Compound, Symmetry, System, Method, Remark, Result
AgCd2AlS4, I-42m, "(100) facet, 8.6 Å film", hybrid DFT (HSE06), -, IP 6.89 eV
Heusler Co2MnGa, -, "antimony dopant on a manganese site, 1 in 8", DFT (PBEsol), -, ΔE_sub 0.94 eV
V3Mo, Fm-3m, "neutral vanadium vacancy defect (next to 4 Mo and 4 V), 32-atom cell", DFT (r2SCAN), -, N(E) within ~0.4 eV of E_F 1.246 states/eV per atom
Ta5GaSi2, I4/mcm, "neutral tantalum vacancy defect (4-fold site), 32-atom cell", DFT (r2SCAN), -, N(E) within ~0.4 eV of E_F 0.370 states/eV per atom
CdHg4Se2Te3, F222, "antimony dopant on a tellurium site (next to 4 Hg), 1 in 9", DFT (r2SCAN), -, calculated electronic gap between occupied and empty levels 0.000 eV
PuCl3, P6_3/m, "(0001) facet, 6.2 Å film", DFT (r2SCAN), doubtful, WF 4.79 eV
Zr2NbIn, -, "(110) film, about 12 Å thick, with Sn for the outermost In", hybrid DFT (HSE06), -, calculated energy band gap 0.00 eV
imiterite Ag2HgS2, -, "(100) facet, 11.6 Å film", DFT (r2SCAN), -, electron affinity χ 4.72 eV
TiGaF5, C2/c, -, DFT (LDA), -, calculated maximum bandgap in the neighbourhood of the Fermi energy 1.699 eV; calculated electronic gap between occupied and empty levels 1.699 eV
HfSSe, -, "neutral hafnium vacancy defect (next to 2 S and 4 Se) in a sheet, 36-atom cell, from the pure elements", DFT (PBEsol), -, defect formation energy 6.54 eV
scheelite-type LuVO4, I41/a, "(101) surface, 13.5 Å film", r2SCAN+rVV10, -, E_surf 1.37 J/m^2
monoclinic double perovskite MgLa2HfO6, -, -, SevenNet-0 (machine-learned potential), -, ΔE_f -3.41 eV per atom